Simulation summary

1. amorphous oxide with a metal composition of In:Ga:Zn = 2:3:1, O atom (neighbours Ga at 1.90 Å (which has 3 O), In at 2.15 Å (6 O), In at 2.20 Å (5 O); 3.25 Å from the defect) at an O vacancy (charge 0; the missing O was bonded to 2 Ga and 1 Zn; nearest metals Ga at 1.6 Å, Ga at 1.7 Å, Zn at 2.7 Å, Ga at 3.4 Å and Zn at 3.5 Å): LAK ΔSCF on r2SCAN geometries (remark: not checked against measurements; a learned potential made the glass) core-level O 1s binding-energy shift (relative to its element's mean in the defect-free film) -0.69 eV
2. chlorinated α-Al2O3(0001) surface with 5.1 nm⁻² terminal Cl and 5.1 nm⁻² bridging OH, O atom (in C9H21O3Ti; bonded to C and Ti, and to Al of the surface; one of 2 alike) of the adsorbed product of the step O-H* + Ti(OiPr)4 → O-Ti(OiPr)3* + iPrOH, coverage 0.73 per nm²: r2SCAN ΔSCF on r2SCAN+rVV10 geometries (remark: not checked against measurements; the product may have lower forms) core-level O 1s binding-energy shift (relative to O bonded to C and Ti in gaseous Ti(OiPr)4) 2.42 eV, initial-state part of the O 1s shift (relative to O bonded to C and Ti in gaseous Ti(OiPr)4) 3.26 eV, final-state (screening) part of the O 1s shift (relative to O bonded to C and Ti in gaseous Ti(OiPr)4) -0.84 eV
3. indium zinc oxide (amorphous, 5 In per 1 Zn), O atom (neighbours In at 2.16 Å (which has 5 O), In at 2.21 Å (6 O), In at 2.27 Å (6 O), In at 2.29 Å (6 O)), defect-free, quenched sample 4: HSE06 ΔSCF on r2SCAN geometries (remark: not checked against measurements; a learned potential made the glass) core-level O 1s binding-energy shift (relative to its element's mean in the defect-free film) 0.03 eV
4. amorphous In-Ga-Zn oxide (In:Ga:Zn = 5:1:3), O atom (neighbours Zn at 2.03 Å (which has 5 O), Zn at 2.06 Å (5 O), In at 2.08 Å (5 O), In at 2.32 Å (5 O)), defect-free, quenched sample 6: HSE06 ΔSCF on r2SCAN geometries (remark: not checked against measurements; a learned potential made the glass) core-level O 1s binding-energy shift (relative to its element's mean in the defect-free film) -0.26 eV